gaseous AlMe2(OEt) (name: ethoxodimethylaluminium) was studied in ωB97M-V without VV10//ωB97X-D3(BJ), where its μ equals 0.94 D.